HISS predicts that a V_N–Cl complex near the SiO₂/GaN(1-100) interface (depth in GaN = 0.5 Å, relative to interface 1) (remark: one site in one model; includes a wider rearrangement of the stack; not checked against measurements) has an energy released on binding a free Cl atom, with the defect in charge state +2 both before and after of 3.52 eV.
HSE06 on r2SCAN geometries predicts that an In atom (bonded to 6 O; 3.58 Å from the defect) at an O vacancy with one H 3.0 Å away (charge -1; as H on metal; the missing O was bonded to 1 In, 1 Ga and 1 Zn; the metals nearest to the vacant site are Zn at 1.6 Å, In at 2.0 Å, Ga at 2.5 Å, Zn at 3.1 Å and Zn at 3.5 Å) in a-InGaZnO₄ obtained at a quenching rate of 270 K ps⁻¹ (remark: such values missed their lab check, which had only other elements; a learned potential made the glass; it may ionize in a larger cell; metals trap two of the electrons, and in HSE06 such forms are almost never as stable as charge +1; includes a lasting rearrangement of the glass) has a ¹¹⁵In quadrupolar coupling constant C_Q of 327 MHz.
LAK on r2SCAN geometries predicts that a Zn atom (bonded to 4 O at 1.95 to 1.99 Å) (the higher in coupling of 2 such) in amorphous In-Zn oxide (In:Zn = 1:2) (defect-free, quenched sample 7) (remark: such values missed their lab check; a learned potential made the glass) has a ⁶⁷Zn quadrupolar coupling constant C_Q of 22.1 MHz.
r2SCAN+rVV10//rev-vdW-DF2 predicts that C₂H₂ adsorbed on the N-precovered Al-terminated θ-CuAl₂(001) surface (5.5 N atoms/nm²) (supercell area of 1.46 nm²) (remark: the same calculation in rev-vdW-DF2 missed its lab check on clean surfaces; the surface itself rearranges; the layer rearranges into a higher form than its reference, and a lower one may exist; an adsorbed state may be short-lived) has an E_ads (negative if bound) of -2.39 eV and a ΔΔE_ads vs. clean surface (positive = weaker binding) of 0.08 eV.
DFT-HSE06 predicts that a complex of a substitutional Cl impurity at the O site and a substitutional F impurity at the O site in sapphire (aluminum(III) oxide) (most favourable atomic arrangement for each defect charge) (remark: not checked against measurements) has a relaxation volume (charge state -2, electron reservoir at the VBM) of 28.0 Å3, a defect relaxation volume in charge state -2 at E_F = E_CBM of 11.6 Å3, a ∂E^f/∂ε_biax, (001) plane, tensile ε > 0, q = -2, E_F = VBM of -1004 meV/%, a dE_f/dε for uniaxial stress ∥ [100] (ε > 0 in tension, q = -2, E_F = E_VBM, min. over orientations) of -467 meV/% and a maximum strain derivative of the defect formation energy over orientations, uniaxial tension along [100], charge state -2, Fermi level at the VBM of -217 meV/%.
DFT-r2SCAN predicts that a complex of a substitutional In impurity at the Hf site and a substitutional Ti impurity at the Hf site in monoclinic hafnium(IV) oxide (most favourable atomic arrangement for each defect charge) (remark: the pair may not be bound; its two charges lie on unlike sites or axes; one charge would lose its carrier to a band; not checked against measurements) has a (-3/-2) triple acceptor level above the valence band of 4.63 eV, a d(E_T − E_V)/dp, -2/-3 level of 34 meV/GPa and a pressure coefficient of the (-2/-3) transition level relative to the conduction band, as depth below the CBM of -29 meV/GPa.
ωB97M-V/SMD//B3LYP-D4 predicts that the fourth transition state in the aqueous cleavage of the Si-N bond of Si(NH2)2(OH)-NHSiH3 (a cluster model of silicon nitride) by HF with acetic acid (3 further explicit waters, etchant at 1 mol/L, its parts already together, associative path; at this point: H transfer) has a Wiberg bond index (WBI) for the Si-N bond to the departing group of 0.66, an intrinsic atomic orbital partial charge on the central silicon atom of 1.80 e and an intrinsic atomic orbital (IAO) charge of the departing nitrogen of -1.19 e.
r2SCAN with semicore states predicts that a Zn atom (bonded to 4 O at 1.92 to 2.00 Å) (the lower in coupling of 2 such) in amorphous oxide of In and Zn in the atomic ratio 1:5 (quenched sample no. 5, free of defects) (remark: such values missed their lab check; a learned potential made the glass) has a ⁶⁷Zn quadrupolar coupling constant C_Q of -16.1 MHz.
DFT-PBEsol predicts that the band of the antisymmetric Al-F stretch of F bonded to two Al (one mode per cell) at the reacting site after the step MoF6 → MoF5* + F* on clean Al(111) (1.1 nm² surface cell) (remark: the product may have lower forms) has an avg. bond length (stretching bonds) of 1.902 Å.
r2SCAN + T-matrix gives a substitutional O impurity at the C site in 4H-carborundum (4H polytype, +2 charge state at the carbon h site) (remark: not checked against measurements; the defect's scattering is probably a little low; a charged defect's resonance can depend on the cell's size) a lowest phonon scattering resonance frequency (sharp or broad) from phase-shift analysis of 5.6 THz.
RPBE//rev-vdW-DF2 gives the elementary step SiClF₃* → SiF₃* + Cl* at the Si/Ti-terminated (0001) surface of Ti₅Si₃ (remark: the program warned about an electronic state) an activation barrier relative to the adsorbed reactant of 0.32 eV and a saddle-point energy with respect to the gaseous reactant of -0.48 eV.
harmonic transition-state theory on RPBE//rev-vdW-DF2 gives the reaction MoH2(EtCp)2* + H* → MoH2(EtCp)* + EtCpH* on Mo(110) precovered with 9.1 H per nm² (1.75 nm² cell, EtCpH: 1-ethylcyclopentadiene) (remark: an adsorbate's ring lies on the surface, and has nearly left its metal; the barrier may be too low, as DFT didn't follow the whole path; DFT didn't follow the whole path; may be too fast, as any rise to the separated fragments isn't counted) a log10 of the forward rate constant in s⁻¹ at 200 °C, per site at unit coverages of -19.3, a log10 of the forward rate constant in s⁻¹ at 300 °C, per site at unit coverages of -13.8 and a log10 of the forward rate constant in s⁻¹ at 400 °C, per site at unit coverages of -9.9.
DFT (LDA) gives polar orthorhombic HfO₂ (space group Pca2_1) with 12.5% of the cations replaced by V and 6.25% of the anions replaced by N (relaxed lattice parameters and positions (zero stress), one Hf₂₈V₄O₆₀N₄ SQS, no configurational averaging) (remark: not checked against measurements) a ⟨ε_∞⟩ of 5.64.
DFT-HSE06 gives an O vacancy near the interface of Al2SiO5 on GaN(0001) (2.6 Å into the amorphous Al2SiO5 from interface 1, the Ga face, (0001), of GaN against Al2SiO5, at a site bonded to 2 Si, Fermi level at the VBM of GaN, against O2 molecules) (remark: one site in one model; a nearby site is lower; a lower state of another sort isn't counted; not checked against measurements) an E_f (q = 0) of 5.49 eV.
PBEsol ΔSCF on r2SCAN+rVV10 geometries predicts that a surface Zr atom (bonded to 6 O, and to S of the adsorbate; 1.6 Å below the adsorbate-free surface's top heavy atom) beside intact adsorbed H2S on hydroxylated (-111) face of monoclinic-phase ZrO₂ bearing 4.5 bridging OH groups per square nanometer (θ = 0.75 nm⁻²) (remark: its lab check passed, but had no case like this; at best metastable, as a reacted form is lower; less sure for a transition metal in a compound) has a Zr 3d5/2 chemical shift referenced to the substrate's own Zr 3d5/2 line of -0.23 eV.
rev-vdW-DF2 gives conversion of the ring species cyclo[CH₂CH₂CH₂CH₂CH₂CH₂CHCH]* to cyclo[CH₂CH₂CH₂CHCH₂CH₂CHCH]* with release of H* onto Ir(100) (remark: not checked against measurements) a ΔE_rxn (species adsorbed separately) of -0.20 eV.
r2SCAN ΔSCF gives a substitutional Ta impurity at the Ga site in gallium monophosphide (charge +2, atom: Ga with 4 P at 2.35 to 2.43 Å, 3.9 Å from the defect) (remark: such values missed their lab check, which had only other elements; one k-point can split like atoms by about 0.3 eV) a Ga 2p XPS chemical shift relative to the defect-free host of 0.62 eV, an initial-state contribution to the Ga 2p core-level shift relative to the perfect crystal of 0.66 eV and a final-state contribution to the Ga 2p core-level shift relative to the perfect crystal of -0.04 eV.
HISS gives a complex of a substitutional Al impurity at the Ga site and a substitutional Li impurity at the Ga site in gallium mononitride (spin state with total moment 1 μB for defect charge -1 and 0 μB for defect charge -2) (remark: from an extrapolated curve; such barriers missed their lab check, and real ones can be far lower) a ΔE_b for hole capture, q = -2 (classical, from potential energy curves along the configuration coordinate) of 0.23 eV.
B3LYP-D4/C-PCM predicts that the aqueous cleavage of the Si-C bond of Si(OH)2-CH2 in the ring Si(OH)2CH2(SiH2CH2) (a cluster model of SiC or SiCO) by water (3 further explicit waters, in pure water, direct path with no adduct) (remark: this method missed its lab check) has a rise in G at 25 °C evaluated between the same two points as the ωB97M-V barrier of 131.1 kJ mol⁻¹.
rev-vdW-DF2 predicts that interstitial N in the subsurface region of the Si-terminated h-MoSi₂(10-11) surface (most favorable subsurface site in the top 2.15 Å for the most weakly adsorbed atom at a coverage of 5.6 N atoms per nm² (4 per supercell), the rest left on the surface) (remark: the layer reconstructs the surface, and other reconstructions may be lower; metastable, as a structure with another adatom moved lies lower) has a maximal host-lattice displacement u_max produced jointly by all N atoms in the cell of 0.97 Å and a total host strain energy E_strain from all N atoms in the cell of 3.73 eV.
DFT-PBEsol gives ZrO₂ in the tetragonal P42/nmc structure with 1.56% N and 1.56% Cl on the anion sublattice (no external stress, supercell composition Zr₃₂O₆₂NCl) (remark: the same calculation in r2SCAN+rVV10 missed its lab check; the tetragonal cell has distorted in this method) an energy relative to the polar orthorhombic Pca2_1 phase of 35.6 meV per formula unit.
RPBE gives Sn diffusion along the (10-12)[1-210] symmetric tilt grain boundary in hcp Ru (remark: the same calculation in r2SCAN missed its lab check) an activation energy for diffusion along [1-210] (including any defect formation energy) of 3.38 eV, an activation energy for diffusion along [10-1-1] (including any defect formation energy) of 3.91 eV, a minimum activation energy over directions, referenced to bulk diffusion of -1.06 eV and a lowest grain-boundary diffusion activation energy relative to bulk, including the segregation energy of -1.56 eV.
LC-ωPBE-D3(BJ)/SMD//B3LYP-D4 predicts that the aqueous cleavage of the Si-O bond of Si(OH)3-OGe(OH)3 (a cluster model of SiGe's oxide) by two HF (3 further explicit waters, etchant at 1 mol/L, its parts already together, associative path) (remark: this method missed its lab check; the change with temperature is unreliable; a lower path may exist) has a log10 of the Eyring rate constant per bond (s⁻¹) at 80 °C and 1 M preassociated etchant of 2.6.
DFT-HSE06 gives a substitutional As impurity at the O site in cubic diindium trioxide (spin state with total moment 1 μB for defect charge +4 and 0 μB for defect charge +3) (remark: it has rearranged away from the named sites; one charge is never the lowest (negative U)) a (+3/+4) transition level above the valence band of 1.43 eV and a (+3/+4) transition level below the conduction band of 1.18 eV.
RPBE//r2SCAN+rVV10 gives the reaction Al(tfac)* + F* + Htfac(g) → Al(tfac)2* + HF(g) (tfac = trifluoroacetylacetonate) at a top Al atom (originally bonded to 5 F) on α-AlF3(01-12) at its fivefold site (1.92 nm² cell) (remark: not checked against measurements; a state may be metastable) a reaction energy of ligand uptake of 2.11 eV.
PBEsol on rescaled r2SCAN geometries predicts that a free-standing 0.71 nm thick (111) film of scandium trialuminide [Pm-3m] (3 layers of atoms, upper face decorated with ordered nitrogen adatoms (3.5 nm⁻²), J ∥ [1-21], T = 300 K) (remark: not checked against measurements; for the clean film: very sensitive to the Fermi level) has a ballistic conductance normalised by that of the bare film for the same transport direction of 1.73.
DFT-r2SCAN gives tin(IV) oxide [P4₂/mnm] (rutile structure, uniaxial tensile stress along [001]) (remark: on a k-mesh that may miss the band edges) a calculated energy gap E_g at tensile strain ε = 0% of 1.73 eV, a calculated energy gap E_g at tensile strain ε = 1% of 1.66 eV, a calculated energy gap E_g at tensile strain ε = 2.5% of 1.56 eV, a calculated energy gap E_g at tensile strain ε = 5% of 1.38 eV, a calculated energy gap E_g at tensile strain ε = 7.5% of 1.24 eV and a calculated energy gap E_g at tensile strain ε = 10% of 1.12 eV.
rev-vdW-DF2//r2SCAN+rVV10 predicts that initially bare m-WO₃(001) after adsorption of 3.7 HBr/nm² (1.08 nm² supercell) has a modification-induced vacuum level shift, measured against the potential deep inside the slab of 0.33 eV.
HSE06 ΔSCF on r2SCAN geometries gives a Ga atom (neighbours O at 1.85, 1.86 and 1.87 Å; H at 1.56 Å; nearest metal In at 3.12 Å; 1.56 Å from the defect) at interstitial H (charge -1; as H on metal; nearest metals Ga at 1.6 Å, Zn at 2.6 Å, Ga at 2.8 Å, Zn at 2.9 Å and In at 3.0 Å) in amorphous 1:2:1 indium-gallium-zinc oxide (remark: not checked against measurements; a learned potential made the glass; usually not the lowest form at this charge; includes a lasting rearrangement of the glass; without the cell's charged background, about 0.2 eV higher per unit of positive charge) a Ga 2p BE shift vs. mean Ga BE of the defect-free film of -0.64 eV.
HSE06+rVV10 on r2SCAN+rVV10 geometries gives Pb adatom on free-standing 1H-MoSe₂ monolayer with a MoSe_3 vacancy cut from the upper face, one Mo removed with three of its Se neighbours (remark: the same calculation in r2SCAN+rVV10 missed its lab check) an E_bind at the most favourable binding site, free-atom reference, positive when bound of 3.43 eV, a saddle-point energy for permeation relative to the free atom of -2.33 eV, a relative energy of the deepest site (zero: adatom on pristine sheet) of -2.35 eV and an energy of the penetration transition state referenced to the adatom on the pristine sheet of -1.26 eV.
RPBE//r2SCAN+rVV10 gives the reaction O-AlEt2* + N2H4 → O-AlEt(NHNH2)* + C2H6 (co-reactant's ligand exchange; following O-H* + AlEt3 → O-AlEt2* + C2H6; the grafted Al is bonded to one O and one OH of the surface) on α-cristobalite SiO₂(101) slab with 4.9 single Si–OH groups per square nanometer of surface (cell area 1.63 nm²) (remark: not checked against measurements; includes a rearrangement of the surface) an E_ads before reaction (negative = bound) of -0.79 eV.
r2SCAN molecular dynamics gives one impact of a neutral 25 eV Ar atom on bare Ge(100)-p(2×2) surface with asymmetric dimers (θ_i = 0°, b = 1.00 Å from Ge at −1.6 Å and 1.57 Å from Ge at −3.0 Å relative to the top, T_slab = 0 K, depth positive below the host's top atom and negative above) (remark: one trajectory, not a mean) a distance between the projectile and the closest atom at time 1.2 fs of 3.90 Å, a distance between the projectile and the closest atom at time 7.1 fs of 3.48 Å, a distance between the projectile and the closest atom at time 13 fs of 2.98 Å, a distance between the projectile and the closest atom at time 19 fs of 2.50 Å, a distance between the projectile and the closest atom at time 25.4 fs of 1.97 Å and a distance between the projectile and the closest atom at time 32.9 fs of 1.69 Å.